Calculations on a surface O atom (bonded to H and Si, and to Al of the adsorbate; donating an H bond to O; 0.1 Å below the adsorbate-free surface's top heavy atom) beside intact adsorbed AlMeCl2 on a-SiO2 with OH coverage of 4.1 nm⁻² (adsorbate coverage of 0.69 per nm²) with r²SCAN ΔSCF on r²SCAN+rVV10 geometries (remark: its lab check passed, but had no case like this; one small patch, and a learned potential made the glass; the surface is metastable, as it has a lower form) yield a binding energy Eb of the oxygen 1s level with respect to the vacuum level of the surface without adsorbates (calibrated to one measured line) of 539.26 eV, an EB(O 1s) − EB(substrate O 1s) of 1.06 eV, an O 1s core-level shift excluding final-state screening, relative to the same line of the substrate of 0.90 eV and a screening component of the substrate-referenced oxygen 1s binding-energy shift of 0.16 eV.